Simulation summary

PBEsol + Boltzmann transport gives CaCu₅ in P6/mmm, hexagonal (remark: the same calculation in r2SCAN missed its lab check) a phonon-limited resistivity at 295 K (along a) of 6.27 μΩ cm, a phonon-limited resistivity at 295 K (along c) of 3.76 μΩ cm and a phonon-limited resistivity at 295 K (averaged over directions) of 5.13 μΩ cm.
harmonic transition-state theory on RPBE//rev-vdW-DF2 gives the step in which adsorbed CHCHCCHO and adsorbed O react to give adsorbed CHCHCCO and adsorbed OH on Cu(111) a log10 of the forward rate constant in s⁻¹ (200 °C, per site at unit coverages) of -1.1, a log10 of the forward rate constant in s⁻¹ (300 °C, per site at unit coverages) of 1.4, a log10 of the forward rate constant in s⁻¹ (400 °C, per site at unit coverages) of 3.2 and a log10 of the backward rate constant in s⁻¹ (300 °C, per site at unit coverages) of -3.2.
PBEsol ΔSCF on r2SCAN+rVV10 geometries predicts that a surface Si atom (bonded to 3 O and C; 1.6 Å below the surface's top heavy atom; one of 4 alike) of amorphous SiO₂ bearing 4.1 silicon-bound CH₃ groups per square nanometer (remark: its lab check passed, but had no case like this; one small patch, and a learned potential made the glass) has a core-level Si 2p3/2 binding energy (from the vacuum level, calibrated to one measured line) of 107.24 eV and a core-level Si 2p3/2 binding-energy shift (relative to the substrate's own line) of -0.59 eV.
scalar-relativistic r2SCAN gives the isolated neutral Cl–Co diatomic system (lowest electronic state found) an energy of the next electron configuration found above the lowest (1.4 Å apart) of 0.18 eV, an energy of the next electron configuration found above the lowest (1.5 Å apart) of 0.06 eV, an energy of the next electron configuration found above the lowest (1.6 Å apart) of 0.17 eV and an energy of the next electron configuration found above the lowest (1.8 Å apart) of 0.21 eV.
transition-state theory on r2SCAN+rVV10 gives the reaction [C4H7O]* + Ru(EtCp)(dmpd) → dmpd* + [C4H7O]Ru(EtCp)* (Ru(EtCp)(dmpd) = (2,4-dimethylpentadienyl)(ethylcyclopentadienyl)ruthenium) at a full inhibitor layer of butanal (bound by butanal → C4H7O* + ½ H2; 5.6 per nm²) on TiN (100), bare (1.78 nm² cell, gas at 10 Pa) (remark: not checked against measurements; from a constrained structure, not a true saddle; with estimated vibrations) a Arrhenius activation energy of the reaction from the adsorbed state (250 °C) of 6.13 eV, a log10 of the prefactor of the reaction from the adsorbed state in s⁻¹ (250 °C) of 13.6, a log10 of the rate constant of the reaction from the adsorbed state in s⁻¹ (250 °C) of -45.5 and a log10 of the reaction probability per collision (250 °C) of -60.0.
LAK gives BaAg₅ in P6/mmm, hexagonal (remark: not checked against measurements) a product ρλ of resistivity and mean free path (constant mean free path, along a) of 22.7 ×10⁻¹⁶ Ω m², a product ρλ of resistivity and mean free path (constant mean free path, along c) of 8.98 ×10⁻¹⁶ Ω m² and a product ρλ of resistivity and mean free path (constant mean free path, averaged over directions) of 15.0 ×10⁻¹⁶ Ω m².
RPA@PBEsol//r2SCAN+rVV10 gives Me2AlCl on bare InP(110) (coverage 0.68 per nm², intact) (remark: not checked against measurements; counts from the monomer, though the vapour can be largely dimers) an adsorption energy (negative if bound) of -1.58 eV.
HSE06 on r2SCAN geometries gives an O atom (bonded to 1 Ga and 3 Zn at 1.87 to 2.03 Å) in amorphous-phase InGaZnO₄ (defect-free, quenched sample 8) (remark: such values missed their lab check; a learned potential made the glass) a quadrupole coupling C_Q of ¹⁷O of -2.75 MHz.
ωB97M-V//ωB97X-D3(BJ) predicts that dissociative electron ionisation of an isolated AlH(OH₂) molecule into AlH⁺, neutral H₂O and 2 outgoing electrons (remark: not checked against measurements; a structure keeps a stray imaginary mode) has a thermochemical threshold energy at 0 K of 8.56 eV.
LAK on r2SCAN geometries gives an O atom (bonded to 1 In and 2 Zn; 3.01 Å from the defect) at an O vacancy holding one H (charge +1; as H on metal; the missing O was bonded to 2 In and 2 Zn; nearest metals In at 2.1 Å, In at 2.3 Å, Zn at 2.5 Å, Zn at 3.1 Å and In at 3.7 Å) in In-Ga-Zn oxide (amorphous, 2:1:2 metal atomic ratio) (remark: such values missed their lab check; a learned potential made the glass) a quadrupole coupling C_Q of ¹⁷O of 4.36 MHz.
HSE06 on r2SCAN geometries predicts that an O atom (bonded to 2 In and 1 Ga at 1.84 to 2.20 Å) in amorphous In-Ga-O with In:Ga = 1:1 (defect-free, quenched sample 4) (remark: such values missed their lab check; a learned potential made the glass) has a quadrupole coupling C_Q of ¹⁷O of 2.89 MHz.
r2SCAN + SOC predicts that Ni₃Te₂ in P2₁/m, monoclinic (r2SCAN structure, axes b < a < c) has a product ρλ of resistivity and mean free path (constant mean free path, from the conductivity's mean over directions) of 16.5 ×10⁻¹⁶ Ω m².
DFT (r2SCAN) predicts that C on O's site next to interstitial H in monoclinic ZrO2 in P21/c (in its lowest form at each charge) (remark: not checked against measurements) has a lowest principal value of the elastic dipole (positive if it expands the crystal) (charge +3, Fermi level at the valence band top) of 3.3 eV, a middle principal value of the elastic dipole (positive if it expands the crystal) (charge +3, Fermi level at the valence band top) of 12.1 eV and a highest principal value of the elastic dipole (positive if it expands the crystal) (charge +3, Fermi level at the valence band top) of 17.3 eV.
DFT (r2SCAN) predicts that Ag incorporated on the Ge sublattice (AgGe) in rutile GeO₂ (in its lowest form at each charge) (remark: the supercell may bias an open shell's anisotropy; not checked against measurements) has a lowest principal value of the elastic dipole (positive if it expands the crystal) (charge -1, Fermi level at the valence band top) of 10.6 eV, a middle principal value of the elastic dipole (positive if it expands the crystal) (charge -1, Fermi level at the valence band top) of 17.8 eV and a highest principal value of the elastic dipole (positive if it expands the crystal) (charge -1, Fermi level at the valence band top) of 21.1 eV.
r2SCAN+rVV10 predicts that one Al atom on suspended single-layer 1T-HfSe₂ with a closest-spaced pair of V_Se, one per face (at the transition state for passing through) (remark: the spin state depends on the k-mesh) has a Hirshfeld moment of Al of 0.16 μB and a net spin moment of 3 μB.
r2SCAN ΔSCF on HSE06 geometries predicts that the mean line of the regular N atoms inside the amorphous Si3N4 in a stack of Si₃N₄ on (111)-oriented Si (remark: one small model of the interface) has a core-level N 1s binding energy (from the valence band maximum of Si, calibrated to one measured line) of 397.45 eV.